{"formula": "SnSi3O6", "sg": "R3", "case": "R3 order with 54% unlike pairs", "xc": "RPA@r2SCAN", "configurational energy relative to the ordered R3 structure containing 46% unlike pairs [meV atom⁻¹]": -472.7}
{"formula": "HfMg2GeO6", "sg": "R3, No. 146", "case": "ordering with R3 symmetry, 100% of pairs unlike", "xc": "RPA@r2SCAN", "configurational energy relative to the ordered R3 structure containing 46% unlike pairs [meV atom⁻¹]": 1.659}